[r2SCAN meta-GGA] Y3PtAu2In3 (space group P31m), neutral H interstitial, 27-atom cell: largest displacement magnitude among host-lattice atoms = 0.054 Å
[r2SCAN meta-GGA] MnAl5 (space group P-62m), neutral O interstitial, 36-atom cell (remark: doubtful): largest displacement magnitude among host-lattice atoms = 0.251 Å
[r2SCAN meta-GGA] AlIn2Sr2 (space group C2/m), neutral interstitial H atom (H_{i}), 30-atom cell: largest displacement magnitude among host-lattice atoms = 0.265 Å
[r2SCAN meta-GGA] TaRh2Ni (space group P4/mmm), neutral H interstitial, 32-atom cell: largest displacement magnitude among host-lattice atoms = 0.025 Å
[r2SCAN meta-GGA] HgSe2Tl2 (space group P21/c), neutral Hg self-interstitial (Hg_{i}), 30-atom cell: largest displacement magnitude among host-lattice atoms = 1.562 Å
[r2SCAN meta-GGA] In4ScY3 (space group P4/mmm), neutral vacant Y site (Vac_{Y}) (14-fold site), 32-atom cell: largest displacement magnitude among host-lattice atoms = 0.219 Å
[r2SCAN meta-GGA] elpasolite-type K2LiFeF6 (space group Fm-3m), neutral Li interstitial, 30-atom cell: largest displacement magnitude among host-lattice atoms = 0.817 Å
[r2SCAN meta-GGA] N6NbTi3Zr2 (space group P3m1), neutral antisite Nb on the Zr sublattice (Nb_{Zr}) (site 2 of 2), 48-atom cell (remark: doubtful: the cells may differ in a second way, such as a distortion that only some of them made, so their differences needn't come from the stated change): largest displacement magnitude among host-lattice atoms = 0.123 Å
[DFT (PBEsol)] Te3V2 (space group R-3c), neutral Te self-interstitial (Te_{i}), 30-atom cell: largest displacement magnitude among host-lattice atoms = 1.005 Å
[r2SCAN meta-GGA] Ti5C3P2 (space group R-3m), neutral H interstitial, 40-atom cell: largest displacement magnitude among host-lattice atoms = 0.116 Å
[HSE06 hybrid DFT] BaH4O3 (space group Pmc21), neutral O self-interstitial (O_{i}), 32-atom cell: largest displacement magnitude among host-lattice atoms = 0.705 Å
[r2SCAN meta-GGA] Pd3Sn (space group I4/mmm), neutral interstitial H atom (H_{i}), 32-atom cell: largest displacement magnitude among host-lattice atoms = 0.138 Å
[r2SCAN meta-GGA] Ce4Rh12Si (space group Im-3m), neutral vacant Rh site (Vac_{Rh}) (9-fold site), 34-atom cell: largest displacement magnitude among host-lattice atoms = 0.333 Å
[r2SCAN meta-GGA] F3NaNi (space group Cmcm), neutral vacant F site (Vac_{F}) (site 2 of 2), 30-atom cell (remark: not the ground state): largest displacement magnitude among host-lattice atoms = 0.127 Å
[r2SCAN meta-GGA] Ba2GaMg2 (space group C2/c), neutral Ga self-interstitial (Ga_{i}), 40-atom cell: largest displacement magnitude among host-lattice atoms = 0.558 Å
[DFT (PBEsol)] AgSn5 (space group Fmmm), neutral vacant Ag site (Vac_{Ag}), 24-atom cell: largest displacement magnitude among host-lattice atoms = 0.183 Å
[r2SCAN meta-GGA] InPPt4 (space group P4/mmm), neutral vacant Pt site (Vac_{Pt}), 24-atom cell: largest displacement magnitude among host-lattice atoms = 0.141 Å
[r2SCAN meta-GGA] Bi2Sr3 (space group R-3c), neutral interstitial H atom (H_{i}), 30-atom cell: largest displacement magnitude among host-lattice atoms = 0.523 Å
[r2SCAN meta-GGA] Ta5Cu4Ge4 (space group P-1), neutral N interstitial, 26-atom cell: largest displacement magnitude among host-lattice atoms = 0.199 Å
[r2SCAN meta-GGA] La3Pd (space group Cmcm), neutral antisite Pd on the La sublattice (Pd_{La}) (15-fold site), 24-atom cell: largest displacement magnitude among host-lattice atoms = 0.809 Å
[r2SCAN meta-GGA] AlCr4W (space group F-43m), neutral interstitial He atom (He_{i}), 24-atom cell: largest displacement magnitude among host-lattice atoms = 0.316 Å
[r2SCAN meta-GGA] Ag4CaPd2 (space group I4/mmm), neutral Ag self-interstitial (Ag_{i}), 28-atom cell: largest displacement magnitude among host-lattice atoms = 1.109 Å
[r2SCAN meta-GGA] Ag2Fe2O5S2Sr3 (space group I4/mmm), neutral vacant O site (Vac_{O}) (site 2 of 2), 28-atom cell (remark: not the ground state): largest displacement magnitude among host-lattice atoms = 0.269 Å
[r2SCAN meta-GGA] Pd5ScTe (space group P4/mmm), neutral interstitial C atom (C_{i}), 28-atom cell: largest displacement magnitude among host-lattice atoms = 0.164 Å
[r2SCAN meta-GGA] HgS2Zn (space group Pm), neutral S self-interstitial (S_{i}), 24-atom cell: largest displacement magnitude among host-lattice atoms = 1.188 Å
[r2SCAN meta-GGA] Mg9InSn2 (space group P4/mmm), neutral Sn interstitial, 24-atom cell: largest displacement magnitude among host-lattice atoms = 0.817 Å
[r2SCAN meta-GGA] GeSc (space group Pnma), neutral Sc self-interstitial (Sc_{i}), 32-atom cell: largest displacement magnitude among host-lattice atoms = 0.412 Å
[r2SCAN meta-GGA] Mo5Ta3 (space group I4mm), neutral vacant Ta site (Vac_{Ta}) (next to 8 Mo and 6 Ta), 32-atom cell: largest displacement magnitude among host-lattice atoms = 0.150 Å
[DFT (PBEsol)] Mg2CdZnS4 (space group P3m1), neutral Mg interstitial, 48-atom cell: largest displacement magnitude among host-lattice atoms = 1.173 Å
[r2SCAN meta-GGA] In2NNi6 (space group P4/mmm), neutral interstitial H atom (H_{i}), 36-atom cell: largest displacement magnitude among host-lattice atoms = 0.019 Å
[r2SCAN meta-GGA] Ge7Si4Sn (space group Pm), neutral Sn self-interstitial (Sn_{i}), 24-atom cell: largest displacement magnitude among host-lattice atoms = 1.607 Å
[HSE06 hybrid DFT] CsI3V (space group P63/mmc), neutral vanadium self-interstitial, 30-atom cell (remark: not the ground state): largest displacement magnitude among host-lattice atoms = 0.809 Å